the gas-phase reaction HfHCl3 → HfCl3 + H | r²SCAN-D4//PBE0-D3(BJ) (remark: not checked against measurements) | bond dissociation energy at 298 K (as an enthalpy): 309.4 kJ mol⁻¹
otherwise hydrogen-covered germanium (110) face, band of the umbrella of SiH3 bonded to Ge (one mode per cell) at the reacting site after the step SiH4(g) → SiH3* + H* (at two bonded surface atoms (bare Ge and bare Ge)), in-plane cell area of 1.4 nm² | rev-vdW-DF2 (remark: the product may have lower forms) | wave number (harmonic): 823 cm-1
(10-10) 180° domain wall in wurtzite Al0.833Gd0.167N, zigzag inversion domain boundary (IDB*), single random configuration of 216 sites | r²SCAN+rVV10 | single-domain lattice parameter a: 3.228 angstrom | c-axis lattice constant of the single-domain state: 5.114 angstrom
reduced-density amorphous InGaZnO4 (ρ = 4.75 g cm⁻³), O atom (bonded to 1 In, 1 Ga and 1 Zn at 1.83 to 2.14 Å), pristine structure from quench run 4 | HSE06 on r²SCAN geometries (remark: such values missed their lab check; a learned potential made the glass) | oxygen-17 quadrupolar coupling C_Q: 5.24 MHz
InAs (F-43m) with Mg on 6.25% of the In sites (1.1×10²¹ cm⁻³), periodic array of neutral dopants, at the undoped r2SCAN+rVV10 lattice, no spin-orbit coupling | r²SCAN (remark: not checked against measurements) | calculated band gap Eg of the undoped host: 0.128 eV
pseudomorphic silver monolayer on tungsten (110) | r²SCAN+rVV10 (remark: the clean slab's structure differs between functionals; the added element's arrangement is assumed) | work function: 4.54 eV
H–Si(100)(2×1) with one Si–H bond per dimer atom, Cl atom (in Cl2P; bonded to P; one of 2 alike) of reacted PCl3 (split into Cl2P (on Si) and Cl (on Si)), coverage = 0.85/nm2 | PBEsol ΔSCF on r²SCAN+rVV10 geometries (remark: not checked against measurements; other products may be lower) | Cl 2p3/2 XPS chemical shift referenced to the Cl atom bonded to P in the free PCl3 molecule: -2.25 eV
silicon carbide (SiC) in P63mc, hexagonal, As on Si's site at the double Shockley stacking fault (6,2) on (0001), polytype: 4H, Zhdanov order: toward the Si face, charge: +1, reference: same defect at the bulk cubic site on the polar fault's lower-energy side | PBEsol on rescaled r²SCAN geometries (VASP) (remark: not checked against measurements; uncertain by about 0.01 eV from the potential step across the fault) | site energy at 0.9 Å from the fault center toward the anion face (cubic stacking): 0.089 eV | segregation energy in a cubic-stacked layer 1.6 Å from the fault centre towards the cation face: 0.153 eV | site energy at 3.5 Å from the fault center toward the anion face (cubic stacking): 0.026 eV
the aqueous equilibrium [MoO2(PO4)(OH)(H2O)]²⁻ + H3PO4 ⇌ [MoO2(HPO4)(H2PO4)(OH)(H2O)]²⁻, ligand, in any protonation state: phosphate | ωB97M-V/SMD//B3LYP-D4 with 12 explicit outer waters plus a DLPNO-CCSD(T) correction found without them (remark: not checked against measurements, and ωB97M-V/SMD's mean absolute error on binding constants is 1.8 log units) | log K at 25 °C: 5.3
the aqueous cleavage of the Si-N bond of Si(NH2)3-NH2 (a cluster model of silicon nitride) by water (helped by H3PO4), 3 further explicit waters, etchant at 1 mol/L, an alternative to the lowest path found, associative path | ωB97M-V/C-PCM//B3LYP-D4 (remark: this method missed its lab check; ωB97M-V's Si-N barriers are far below those from measured etch rates) | Δ‡G at 25 °C (greatest increase from the reactants or any preceding local minimum): 52.3 kJ mol⁻¹
the gas-phase dissociative electron attachment e⁻ + GeCl2(PMe3) → GeCl(PMe3) + Cl⁻ | ωB97M-V//ωB97X-D3(BJ) (remark: not checked against measurements) | thermodynamic energy threshold E_thr at 0 K: 0.43 eV
α-germanium telluride in R3m, rhombohedral, substitutional Be impurity at the Ge site, μi = μi(pure element) for every species | rev-vdW-DF2 with HSE06 band edges (remark: not checked against measurements) | formation energy with the Fermi level at midgap: 0.33 eV | ground-state defect charge for EF − EV = Eg/2: 0.00 e
gaseous SiH2(CH3)2, 10 Pa in 100 Pa of N2 | unimolecular rate theory on CCSD(T)//PBE0-D3(BJ) (remark: the same calculation in ωB97M-V missed its lab check on main-group rates; faster routes may be missing) | log10 k_uni (k_uni in s⁻¹, summed over all one-step decomposition channels) at 100 °C: -25.5 | log10 k_uni (k_uni in s⁻¹, summed over all one-step decomposition channels) at 200 °C: -17.2 | log10 k_uni (k_uni in s⁻¹, summed over all one-step decomposition channels) at 300 °C: -11.8 | log10 k_uni (k_uni in s⁻¹, summed over all one-step decomposition channels) at 400 °C: -8.0 | temperature giving a total first-order rate constant of 0.01 s⁻¹ for one-step unimolecular decomposition: 645 °C
added Zr atom in a-TiN, relaxed from the largest voids, site-averaged | PBEsol on r²SCAN geometries (remark: not checked against measurements; a learned potential made the glass; the glass settled further at some sites) | E_sol (ref. bulk Zr): -1.75 eV
Fe–Zr pair (neutral atoms, isolated), lowest electronic state found, relative to the separated-atom limit | scalar-relativistic r²SCAN (remark: not checked against measurements; r2SCAN's free Zr atom has a configuration that isn't the lowest in CCSD(T)) | V(r = 1.5 Å): 1.367 eV | V(r = 1.6 Å): -1.180 eV | V(r = 1.8 Å): -2.744 eV
reaction of H3PO4 with Hf(OH)2F–OHf(OH)3 (model compound for HfO2) that cleaves the Hf–O linkage in aqueous solution, 3 additional explicit waters, etchant concentration 1 mol/L, via initial coordination of the entering group to the metal | ωB97M-V/SMD//B3LYP-D4 (remark: this method missed its lab check; in ωB97M-V/SMD it lies below a neighboring minimum, so is no barrier from that side; includes the metal's uptake of water; the metal may hold too few waters; forms with a further bridge, which can be much lower, were left out) | Gibbs energy ΔG of transition state 2 (transfer of hydrogen) relative to the infinitely separated reactants at 25 °C: -92.3 kJ mol⁻¹